First-principles data

HSE06 gives the vacancy–zirconium complex (V_{N}–Zr_{Al}) in AlN (charge +1, spin 1/2, about Cs symmetry, nucleus: Al with 3 N at 1.86 to 1.90 Å, 3.04 Å from the atom with the most spin, mean of 2 alike) a ²⁷Al CQ of 10.2 MHz, a nuclear quadrupole coupling asymmetry η of 0.45, a site spin magnetisation (Voronoi-cell integration) of 0.052 electrons, a Ns↑ − Ns↓ in the atom's PAW sphere of 0.002 electrons, a site-projected net spin of p character (PAW sphere) of 0.005 electrons and an atomic d spin population ρd (PAW sphere) of 0.004 electrons.